Computed values

| Formula | Space group | System | Functional | Result |
|---|---|---|---|---|
| infinite-layer CuSrO₂ | - | substitutional barium impurity at the strontium site (BaSr), 1/8 substitution | HSE06 hybrid DFT | near-Fermi-level density of states (DOS, window half-width ≈ 0.4 eV) 0.142 states/eV per atom |
| MoCr₅Ge₂ | No. 115 | - | r2SCAN meta-GGA | near-Fermi-level density of states (DOS, window half-width ≈ 0.4 eV) 0.715 states/eV per atom; Cr₃Ge–Mo₃Ge mixing energy (Pm-3n endmembers as reference) 40.14 meV atom⁻¹ |
| Ta2PdC | R-3m | neutral N interstitial, 28-atom cell | vdW-DF-cx | near-Fermi-level density of states (DOS, window half-width ≈ 0.4 eV) 0.510 states/eV per atom |
| MoNbAs3 | C2/m | - | BEEF-vdW | near-Fermi-level density of states (DOS, window half-width ≈ 0.4 eV) 0.499 states/eV per atom |
| MgHf2Ni9 | P4/mmm | - | r2SCAN meta-GGA | near-Fermi-level density of states (DOS, window half-width ≈ 0.4 eV) 0.575 states/eV per atom; spin polarization near the Fermi level -41.67 %; largest single-site spin moment (m_max) 0.533 Bohr magnetons |
| Ti₃Sc | No. 194 | substitutional hafnium impurity at the scandium site (HfSc), 1/6 substitution | OFR2 | near-Fermi-level density of states (DOS, window half-width ≈ 0.4 eV) 1.184 states/eV per atom |
| Ga₂Ag₂Mg₂Ba | No. 166 | - | MS-PBEl | near-Fermi-level density of states (DOS, window half-width ≈ 0.4 eV) 0.528 states/eV per atom |
| HfPd6Zn5 | Cmmm | - | r²SCAN+SOC | near-Fermi-level density of states (DOS, window half-width ≈ 0.4 eV) 0.315 states/eV per atom |